{"compound": "Pd₂LaGe", "space_group": "Pnma", "system": "Cd_Pd, 1 out of 16", "method": "HSE06", "remark": "doubtful: it includes the strain energy of another functional's geometry", "substitution energy E_sub [eV]": 1.65}
{"compound": "Cu₃Na₃P₂S₈", "space_group": "P1", "method": "PBEsol", "cell volume per atom [Å3/atom]": 19.8}
{"compound": "(1 1 0) AlFeRuTi surface", "space_group": "F4̄3m", "system": "d_slab = 8.4 Å", "method": "PBEsol", "work function φ [eV]": 4.68}
{"compound": "HgCu₂GeS₃Te", "space_group": "Cm", "system": "Sb_Te, 1 out of 4", "method": "LDA", "calculated E_gap (HOMO-LUMO) [eV]": 0.000}
{"compound": "SnTiPbBaO₆", "space_group": "Pmmm", "method": "GAM", "compression modulus [GPa]": 144}
{"compound": "(1 0 0) FeRuSi surface", "space_group": "Cmcm", "system": "d_slab = 5.7 Å", "method": "r²SCAN", "magnetization M [μB/atom]": 0.99}
{"compound": "(1 0 0) AuFrSe surface", "space_group": "Cmcm", "system": "d_slab = 14.6 Å", "method": "PBEsol", "surface energy [J m-2]": 0.14}
{"compound": "(0 0 1) LiO surface", "space_group": "Pnma", "system": "d_slab = 12.3 Å", "method": "HISS", "ionization potential [eV]": 5.69}
{"compound": "UBC", "space_group": "Cmcm", "system": "(100) surface, 5.4 Å film", "method": "HSE06", "calculated band gap E_g [eV]": 0.00}
{"compound": "Ti3Te", "space_group": "Pm-3n", "method": "SG4", "cell volume per atom [Å3/atom]": 16.9}
{"compound": "PdHfSi", "space_group": "P2₁/m", "system": "neutral v_Si (next to 6 Hf and 3 Pd), pure-element reservoirs, 36-atom supercell", "method": "HSE06", "remark": "doubtful: it includes the strain energy of another functional's geometry", "E_form [eV]": 3.87}
{"compound": "La4Zr3ScBi2Sb2", "space_group": "C2", "method": "r²SCAN", "avg. distance from Sc to its 12 NNs [angstrom]": 3.353, "avg. distance from Zr to its 12 NNs [angstrom]": 3.352}